Calculated properties

1. triclinic MoO(P2O7) (space group P1): r2SCANh heat of formation -2.16 eV per atom
2. NaCaMnO4 (space group Fdd2): r2SCAN+U heat of formation -2.18 eV per atom
3. NaLu2AuO4 (space group R-3m): r2SCAN heat of formation -2.67 eV per atom
4. monoclinic TiMoAs4 (space group Cm): PBE heat of formation -0.46 eV per atom
5. orthorhombic ZrNiBe2 (space group Cmcm): r2SCAN heat of formation -0.29 eV per atom
6. hexagonal Sc2Zr3Sn3 (space group P6_3/mcm): r2SCAN heat of formation -0.66 eV per atom
7. K2FeO3 (space group C2/c): r2SCAN heat of formation -1.66 eV per atom
8. tetragonal K3Pd4F12 (space group P4/mmm): r2SCAN heat of formation -1.98 eV per atom